{"formula": "CsCNSe (0 1 0)", "sg": "No. 62", "case": "thickness t = 15.9 Å", "xc": "r²SCAN", "electron affinity [eV]": 1.06}
{"formula": "MgAg3ZnGa (0 0 1)", "sg": "No. 11", "case": "thickness t = 8.9 Å", "xc": "WC", "remark": "doubtful", "work function [eV]": 3.91}
{"formula": "Ir2Ga", "sg": "No. 10", "xc": "AM05", "density of states within about 0.4 eV of the Fermi level [states/eV per atom]": 0.588}
{"formula": "PbFCl-type CaHCl", "case": "neutral vacancy on the Ca sublattice (V_Ca), 48-atom simulation cell, with respect to the elemental phases", "xc": "GGA-PBEsol", "formation energy [eV]": 7.78}
{"formula": "Ta6SnAu", "sg": "No. 200", "xc": "HSEsol", "density of states within about 0.4 eV of the Fermi level [states/eV per atom]": 0.999, "energy of mixing from Ta3Sn and Ta3Au in the Pm-3n structure [meV/atom]": 42.91}
{"formula": "TiSn3S3Se5", "sg": "No. 6", "case": "2D sheet, 2-layer slab", "xc": "r2SCAN-L", "remark": "doubtful", "ionization energy [eV]": 6.21}
{"formula": "Zn5STe4 (1 0 0)", "sg": "No. 44", "case": "thickness t = 4.2 Å", "xc": "r²SCAN", "ionization energy [eV]": 5.77}
{"formula": "Ca3Ga2Ge2", "sg": "No. 71", "xc": "MACE-MPA-0 (machine-learned potential)", "lowest optical phonon at the zone centre (negative if imaginary) [cm⁻¹]": 55.28}
{"formula": "MgTaIr2", "sg": "No. 123", "xc": "GGA-PBEsol", "density of states within about 0.4 eV of the Fermi level [states/eV per atom]": 0.568}
{"formula": "MgCdZn4Te6", "sg": "No. 156", "case": "neutral vacancy on the Te sublattice (V_Te) (site 1 of 6), 48-atom simulation cell, with respect to the elemental phases", "xc": "PET-OMat-S (machine-learned potential)", "formation energy [eV]": 2.23}
{"formula": "La2PTe (11-20)", "sg": "No. 160", "case": "thickness t = 12.7 Å", "xc": "PET-OMat-S (machine-learned potential)", "surface energy [J/m²]": 0.84}
{"formula": "Ca2Pt2Pd2P3 (1 0 0)", "sg": "No. 119", "case": "thickness t = 8.2 Å", "xc": "vdW-DF3-opt2", "work function [eV]": 4.46}